Computed values

With PET-OMAD-S (machine-learned potential), we obtain for ordered LiAl0.5Ga0.5Se2 (space group I-4, tetragonal) a bulk modulus K of 38 GPa.
With PBEsol, we obtain for Ag2BiGaO4 (space group P-3m1, trigonal) a bulk modulus K of 110 GPa.
Calculations on SrCa3S4 (space group R-3m) with SevenNet-0 (machine-learned potential) yield a bulk modulus K of 56 GPa.
Calculations on ordered Ga0.5Al0.5BN2 (space group Amm2, orthorhombic) with PET-OMAD-S (machine-learned potential) yield a bulk modulus K of 260 GPa.
With MACE-MPA-0 (machine-learned potential), we obtain for Zn4Ag4Ge (space group I4/mmm, tetragonal) a bulk modulus K of 73 GPa.
Calculations on BeCd2STe2 (space group Cm, monoclinic) with PBEsol yield a bulk modulus K of 53 GPa.
With PET-OMat-S+D3(BJ) (machine-learned potential), we obtain for HfSnSSe3 (space group Cm, monoclinic) a bulk modulus K of 33 GPa.
Calculations on Nb10CoIr (space group C2/m) with PBEsol yield a bulk modulus K of 204 GPa.
With PET-MAD-S 1.6 (machine-learned potential), we obtain for NaBaHgBi (space group F-43m, cubic) a bulk modulus K of 23 GPa.
With BEEF-vdW, we obtain for Ti4PdPt3Ge4 (space group P-43m, cubic) a bulk modulus K of 137 GPa.
Calculations on Ag4TiTe2S2 (space group C2) with PBEsol yield a bulk modulus K of 53 GPa.
With MACE-MPA-0 (machine-learned potential), we obtain for Mg3Au2In (space group P4/mmm, tetragonal) a bulk modulus K of 54 GPa.
With PBEsol, we obtain for Ti2HfBi (space group P4/mmm, tetragonal) a bulk modulus K of 113 GPa.
Calculations on SrCa2PbSe4 (space group P2/m) with PBEsol yield a bulk modulus K of 51 GPa.
With PBEsol, we obtain for Pt2Ni2Cu3Ru (space group Fmmm, orthorhombic) a bulk modulus K of 234 GPa.
With PBEsol, we obtain for NbW2Au3 (space group P4/mmm, tetragonal) a bulk modulus K of 242 GPa.
With PBEsol, we obtain for BaPd2Ga (space group R-3m, rhombohedral) a bulk modulus K of 60 GPa.
With PBEsol, we obtain for Ca3MoO6 (space group R3) a bulk modulus K of 113 GPa.
Calculations on HfAsP (space group P4/nmm, tetragonal) with PBEsol yield a bulk modulus K of 132 GPa.
Calculations on B4As3P (space group Cm, monoclinic) with r2SCAN yield a bulk modulus K of 149 GPa.
With PBEsol, we obtain for Pt2Cu3 (space group C2/m, monoclinic) a bulk modulus K of 213 GPa.
Calculations on AgScGeO4 (space group I-4, tetragonal) with MACE-MPA-0 (machine-learned potential) yield a bulk modulus K of 49 GPa.
Calculations on Ga6N4PAs (space group P3m1, trigonal) with PET-OMAD-S (machine-learned potential) yield a bulk modulus K of 121 GPa.
With PBEsol, we obtain for In4PNSb2 (space group Amm2, orthorhombic) a bulk modulus K of 57 GPa.
With PBEsol, we obtain for Mg4CoPt3Sb4 (space group P-43m, cubic) a bulk modulus K of 101 GPa.
With PBEsol, we obtain for Ca2LaBiO6 (space group C2/m, monoclinic) a bulk modulus K of 121 GPa.
Calculations on SrMgZnGa2 (space group I-4m2, tetragonal) with HSE06 yield a bulk modulus K of 47 GPa.
With SevenNet-0 (machine-learned potential), we obtain for CsSnO6I (space group P312) a bulk modulus K of 34 GPa.
Calculations on Ru2AgNi (space group P4mm, tetragonal) with PBEsol yield a bulk modulus K of 213 GPa.
With PET-OMat-S (machine-learned potential), we obtain for AgSc2AsSe2 (space group I-4m2, tetragonal) a bulk modulus K of 48 GPa.
With PBEsol, we obtain for ZrCu2Zn (space group Fm-3m, cubic) a bulk modulus K of 139 GPa.
Calculations on Na2PtBr6 (space group R-3, rhombohedral) with rVV10 yield a bulk modulus K of 20 GPa.